Simulation summary

We ran r2SCAN-L on In₂GaAl₂As₅ in C2, #5 (remark: doubtful: it includes the strain energy of another functional's geometry) and found that its formation energy is -0.46 eV per atom.
When Ba₂Ag₂Cu₂Se₃S in Cm, #8 is calculated with r²SCAN, the formation energy is -1.02 eV per atom.